DFT results

r2SCAN shifted to the HSE06 gap predicts that rhombohedral Cs2PtU3O12 in R-3m has an index of refraction at 589 nm for light polarized perpendicular to the c-axis of 2.18 and a refractive index along the c axis at 589 nm of 2.28.
r2SCAN shifted to the HSE06 gap predicts that monoclinic La2ZnPtO6 in C2/m has a RI (long-wavelength limit) of 2.30, a high-frequency relative permittivity of 5.29, a refractive index n (λ = 589 nm) of 2.38, a long-wavelength birefringence of 0.067, a birefringence at 589 nm of 0.076 and an Abbe value of 22.
r2SCAN+rVV10 gives monoclinic Rb2Mn2C12O12·2H2O in P2_1/c a main component V_zz of the EFG tensor at Rb of 2.07 ×10²¹ V/m², a (V_xx − V_yy)/V_zz at the Rb site of 0.79, a magnitude of C_Q(Rb) of 6.69 MHz, a highest-frequency Rb NQR line of 3.68 MHz, a main component V_zz of the EFG tensor at Mn of 3.60 ×10²¹ V/m² and a (V_xx − V_yy)/V_zz at the Mn site of 0.60.
r²SCAN gives tetragonal FeNiIr2 in I-4m2 a bulk modulus B of 271 GPa.